First-principles data

Compound	Symmetry	Theory	Result	measured
lithium lead titanium oxide Li$_{2}$PbTiO$_{4}$	Pmn2$_{1}$	HSE06 hybrid DFT	calculated minimum direct band gap 4.64 eV; calculated fundamental gap including spin–orbit effects 4.14 eV; calculated minimum vertical band gap in the presence of SOC 4.23 eV	-
α-dilanthanum trisulfide	-	HSE06 hybrid DFT	calculated minimum direct band gap 1.53 eV; calculated fundamental gap including spin–orbit effects 1.52 eV	La2S3 (phase not stated): band gap 2.7 eV; La2S3 (γ, Th3P4-defect structure, I-43d): optical gap 2.9 eV
Br$_{5}$ClK$_{2}$Mo	C2	HSE06 hybrid DFT	calculated minimum direct band gap 1.26 eV	-
Rb$_{2}$Zn(H$_{2}$P$_{2}$O$_{7}$)$_{2}$·2H$_{2}$O	P$\bar{1}$	HSE06 hybrid DFT	calculated minimum direct band gap 7.12 eV; calculated fundamental gap including spin–orbit effects 7.08 eV	-
K2Na2Eu4Nb2O13	C2/c	r2SCAN meta-GGA	calculated minimum direct band gap 0.42 eV	-
magnesium beryllium selenide MgBeSe$_{2}$	Cm	HSE06 hybrid DFT	calculated minimum direct band gap 3.88 eV; calculated fundamental gap including spin–orbit effects 3.63 eV	-
copper cobalt manganese oxide CuCoMnO$_{4}$	P4$_{1}$22	r2SCAN+U	calculated minimum direct band gap 0.21 eV	-
ordered Cs$_{2}$KSb$_{0.5}$As$_{0.5}$	P$\bar{6}$m2	r2SCAN+rVV10	calculated minimum direct band gap 0.62 eV; calculated fundamental gap including spin–orbit effects 0.43 eV	-
B$_{4}$BaF$_{2}$O$_{6}$	Cc	HSE06 hybrid DFT	calculated minimum direct band gap 7.06 eV; calculated fundamental gap including spin–orbit effects 6.97 eV	-
C$_{12}$H$_{13}$CdCl$_{2}$N$_{5}$	P$\bar{1}$	HSE06 hybrid DFT	calculated minimum direct band gap 4.04 eV; calculated fundamental gap including spin–orbit effects 4.04 eV	-
cadmium beryllium telluride CdBeTe$_{2}$	Pmn2$_{1}$	r2SCAN+rVV10	calculated minimum direct band gap 1.87 eV; calculated fundamental gap including spin–orbit effects 1.69 eV	-
CdSnCl4	P2/m	HSE06 hybrid DFT	calculated minimum direct band gap 4.01 eV; calculated fundamental gap including spin–orbit effects 3.69 eV; calculated minimum vertical band gap in the presence of SOC 3.96 eV	-